Computed values

Q: What does LAK on r2SCAN geometries give for an O atom (bonded to 2 In and 2 Zn; 2.97 Å from the defect) at interstitial H (charge -1; as a hydroxyl; nearest metals Ga at 2.4 Å, In at 2.4 Å, Ga at 2.5 Å, Zn at 2.6 Å and Ga at 2.7 Å) in a-InGaZnO (In:Ga:Zn = 1:4:1) (remark: such values missed their lab check; a learned potential made the glass; metals trap two of the electrons, and in HSE06 such forms are almost never as stable as charge +1)?
A: The ¹⁷O quadrupole coupling constant (C_Q) is 2.33 MHz.

Q: What does LAK on r2SCAN geometries give for an O atom (bonded to 2 In and 2 Zn; 3.06 Å from the defect) at an O vacancy holding one H (charge -1; as H on metal; the missing O was bonded to 2 In and 1 Zn; nearest metals In at 1.4 Å, In at 2.0 Å, Zn at 3.1 Å, Zn at 3.2 Å and In at 3.7 Å) in amorphous In-Zn oxide (In:Zn = 2:1) (remark: such values missed their lab check; a learned potential made the glass; metals trap two of the electrons, and in HSE06 such forms are almost never as stable as charge +1; includes a lasting rearrangement of the glass)?
A: The ¹⁷O quadrupole coupling constant (C_Q) is -2.88 MHz.

Q: What does r2SCAN meta-GGA give for an O atom (bonded to 2 In and 1 Ga at 1.82 to 2.14 Å) in amorphous In-Ga-Zn oxide (In:Ga:Zn = 3:2:1) (defect-free, quenched sample 4) (remark: such values missed their lab check; a learned potential made the glass)?
A: The ¹⁷O quadrupole coupling constant (C_Q) is 5.32 MHz and the electric field gradient asymmetry parameter is 0.53.

Q: What does HSE06 on r2SCAN geometries give for an O atom (bonded to 2 Ga and 1 Zn at 1.82 to 1.98 Å) in amorphous In-Ga-Zn oxide (In:Ga:Zn = 2:3:1) (defect-free, quenched sample 4) (remark: such values missed their lab check; a learned potential made the glass)?
A: The ¹⁷O quadrupole coupling constant (C_Q) is 4.04 MHz.

Q: What does r2SCAN meta-GGA give for an O atom (bonded to 4 In at 2.11 to 2.18 Å) (the lower in coupling of 2 such) in amorphous In-Ga mixed oxide with a molar In-to-Ga ratio of 2:1 (sample 5, generated by quenching, no defect introduced) (remark: such values missed their lab check; a learned potential made the glass)?
A: The ¹⁷O quadrupole coupling constant (C_Q) is 1.99 MHz and the electric field gradient asymmetry parameter is 0.87.

Q: What does r2SCAN meta-GGA give for an O atom (of a hydroxyl; neighbours Ga at 1.86 Å (which has 4 O), Zn at 2.16 Å (4 O), Zn at 2.20 Å (4 O); H at 1.046 Å; 1.05 Å from the defect) at interstitial H (charge -1; as a hydroxyl; nearest metals Ga at 2.3 Å, Zn at 2.4 Å, Zn at 2.6 Å, Zn at 2.7 Å and Zn at 2.9 Å) in amorphous Ga-Zn mixed oxide with a molar Ga-to-Zn ratio of 1:1 (remark: such values missed their lab check; a learned potential made the glass; metals trap two of the electrons; the sign means little, as η is near 1)?
A: The ¹⁷O quadrupole coupling constant (C_Q) is 3.70 MHz and the electric field gradient asymmetry parameter is 0.80.

Q: What does r2SCAN meta-GGA give for an O atom (bonded to 3 Ga; 3.67 Å from the defect) at an O vacancy (charge +2; the missing O was bonded to 3 Ga; nearest metals Ga at 1.8 Å, Ga at 2.0 Å, Ga at 2.4 Å, Ga at 3.2 Å and Ga at 3.2 Å) in amorphous Ga-Zn oxide (Ga:Zn = 5:1) (remark: such values missed their lab check; a learned potential made the glass)?
A: The ¹⁷O quadrupole coupling constant (C_Q) is 5.41 MHz and the electric field gradient asymmetry parameter is 0.20.

Task: estimate the LAK on r2SCAN geometries result for an O atom (bonded to 3 In and 1 Zn; 3.63 Å from the defect) at interstitial H (charge +1; as a hydroxyl; nearest metals Zn at 2.5 Å, In at 2.7 Å, Zn at 2.7 Å, In at 2.8 Å and In at 3.5 Å) in a-InGaZnO (In:Ga:Zn = 2:1:2) (remark: such values missed their lab check; a learned potential made the glass; includes a lasting rearrangement of the glass).
Answer: ¹⁷O quadrupole coupling constant (C_Q) 2.48 MHz

Task: estimate the r2SCAN meta-GGA result for an O atom (bonded to 3 In; to 4 In without the defect; 3.72 Å from the defect) at interstitial H (charge -1; as a hydroxyl; nearest metals In at 2.4 Å, In at 2.7 Å, In at 2.8 Å, In at 2.8 Å and Zn at 3.2 Å) in amorphous In-Zn mixed oxide with a molar In-to-Zn ratio of 5:1 (remark: such values missed their lab check; a learned potential made the glass; it may ionize in a larger cell; metals trap two of the electrons, and in HSE06 such forms are almost never as stable as charge +1; includes a lasting rearrangement of the glass).
Answer: ¹⁷O quadrupole coupling constant (C_Q) 4.56 MHz and electric field gradient asymmetry parameter 0.48

Task: estimate the r2SCAN meta-GGA result for an O atom (bonded to 1 In, 1 Ga and 2 Zn; 2.81 Å from the defect) at an O vacancy with one H 2.3 Å away (charge -1; as H on metal; the missing O was bonded to 2 In and 2 Zn; the metals nearest to the vacant site are Zn at 1.6 Å, In at 1.8 Å, Zn at 1.9 Å, In at 2.3 Å and Ga at 3.4 Å) in amorphous InGaZnO4 cooled from the melt at 270 K/ps (remark: such values missed their lab check; a learned potential made the glass; it may ionize in a larger cell; metals trap two of the electrons, and in HSE06 such forms are almost never as stable as charge +1).
Answer: ¹⁷O quadrupole coupling constant (C_Q) 3.85 MHz and electric field gradient asymmetry parameter 0.34

Task: estimate the HSE06 on r2SCAN geometries result for an O atom (neighbours Ga at 1.83 Å (which has 4 O), Zn at 1.95 Å (4 O), Zn at 1.96 Å (4 O), Zn at 2.38 Å (4 O); 2.55 Å from the defect) at interstitial H (charge -1; as H on metal; nearest metals Zn at 1.7 Å, Zn at 1.8 Å, Zn at 1.9 Å, Zn at 2.6 Å and Zn at 3.3 Å) in amorphous Ga-Zn mixed oxide with a molar Ga-to-Zn ratio of 1:2 (remark: such values missed their lab check; a learned potential made the glass; usually not the lowest form at this charge).
Answer: ¹⁷O quadrupole coupling constant (C_Q) -3.97 MHz and electric field gradient asymmetry parameter 0.50

Task: estimate the HSE06 on r2SCAN geometries result for an O atom (bonded to 2 In and 1 Ga at 1.84 to 2.21 Å) in amorphous In-Ga mixed oxide with a molar In-to-Ga ratio of 3:1 (sample 5, generated by quenching, no defect introduced) (remark: such values missed their lab check; a learned potential made the glass).
Answer: ¹⁷O quadrupole coupling constant (C_Q) 4.28 MHz

Q: What does r2SCAN meta-GGA give for an O atom (bonded to 1 In and 2 Ga; 3.93 Å from the defect) at an O vacancy holding one H (charge -1; as H on metal; the missing O was bonded to 2 In and 1 Ga; nearest metals In at 1.9 Å, In at 1.9 Å, Ga at 1.9 Å, In at 3.3 Å and Ga at 3.5 Å) in amorphous In-Ga mixed oxide with a molar In-to-Ga ratio of 1:2 (remark: such values missed their lab check; a learned potential made the glass; metals trap two of the electrons, and in HSE06 such forms are almost never as stable as charge +1)?
A: The ¹⁷O quadrupole coupling constant (C_Q) is 4.60 MHz and the electric field gradient asymmetry parameter is 0.55.

Task: estimate the r2SCAN meta-GGA result for an O atom (bonded to 3 Ga at 1.86 to 1.94 Å) in amorphous In-Ga mixed oxide with a molar In-to-Ga ratio of 1:5 (sample 3, generated by quenching, no defect introduced) (remark: such values missed their lab check; a learned potential made the glass).
Answer: ¹⁷O quadrupole coupling constant (C_Q) 4.96 MHz and electric field gradient asymmetry parameter 0.28

Q: What does LAK on r2SCAN geometries give for an O atom (bonded to 2 In and 2 Zn; 3.12 Å from the defect) at an O vacancy (charge +2; the missing O was bonded to 2 In and 2 Zn; nearest metals In at 2.2 Å, Zn at 2.2 Å, In at 2.4 Å, Zn at 2.5 Å and Zn at 3.2 Å) in amorphous In-Zn mixed oxide with a molar In-to-Zn ratio of 1:5 (remark: such values missed their lab check; a learned potential made the glass; the structure isn't a minimum in HSE06)?
A: The ¹⁷O quadrupole coupling constant (C_Q) is 2.16 MHz.

Q: What does LAK on r2SCAN geometries give for an O atom (bonded to 2 Ga and 1 Zn; 3.70 Å from the defect) at interstitial H (charge +1; as a hydroxyl; nearest metals Ga at 2.4 Å, Ga at 2.5 Å, Zn at 2.6 Å, Zn at 2.7 Å and Ga at 2.9 Å) in amorphous In-Ga-Zn oxide (In:Ga:Zn = 1:3:6) (remark: such values missed their lab check; a learned potential made the glass)?
A: The ¹⁷O quadrupole coupling constant (C_Q) is 4.81 MHz.